Computed values

compound, symmetry, method, result, lab value
Ba8Ni2Cu, C2/m, r2SCAN meta-GGA, Drude plasma energy ħΩ_p 1.76 eV; root-mean-square Fermi velocity 2.97 ×10⁵ m/s; λ × ρ0 49.5 ×10⁻¹⁶ Ω m²; plasma frequency along the direction where it is lowest 1.67 eV; ħω_p (max) 1.88 eV; figure of merit ρλ along the optimal transport axis 44.4 ×10⁻¹⁶ Ω m², -
C₁₃H₁₄N₂O₂, "P1̄, No. 2", r²SCAN+rVV10 shifted to the HSE06 gap, n(0) 1.71; ε∞ 2.93; refractive index at 589 nm 1.75; static electronic birefringence 0.194; refractive-index anisotropy at 589 nm 0.217; Abbe no. 26, -
C₃H₁₈N₃Na₃O₉S₃, "R3̄, No. 148", r²SCAN+rVV10, Bader volume averaged over Na sites 8.6 Å^3; Bader volume averaged over C sites 7.5 Å^3; Bader volume averaged over O sites 19.9 Å^3; Bader volume averaged over N sites 13.9 Å^3; Bader volume averaged over H sites 2.2 Å^3; Bader volume averaged over S sites 31.4 Å^3, -
tetragonal La2CoO4, I4/mmm, r2SCAN meta-GGA, TN 253 K; mean-field ordering temperature 556 K; paramagnetic Curie temperature θp -483 K; magnon bandwidth W 105 meV; maximum magnon velocity 45 km/s; min. magnon speed 0.42 km/s, La2CoO4 (K2NiF4 type): Néel temperature = 275 K
La4Bi2N, P21/m, r²SCAN+rVV10, μ_0M_s 0.028 T; DOS spin polarization at EF 18 %, -
Au₃PdY₄, "Pmm2, No. 25", r2SCAN meta-GGA, lightness (L*) 79; a* (CIELAB colour) 0.00; yellowness (b*) 10; C* 10, -
C₁₂H₁₄F₃NO₄SSn, "P1̄, No. 2", r²SCAN+rVV10, Sn 5p PDOS per atom integrated over occupied states 1.2; occupied Sn 5p band center relative to the valence band maximum -3.34 eV; C 2p PDOS per atom integrated over occupied states 2.7; occupied C 2p band center relative to the valence band maximum -5.34 eV; O 2p PDOS per atom integrated over occupied states 4.8; occupied O 2p band center relative to the valence band maximum -4.49 eV, -
Bi14WO24, I4/m, r2SCAN meta-GGA, Vzz(W) 123 ×10²¹ V/m²; quadrupole asymmetry parameter for tungsten 0.10, -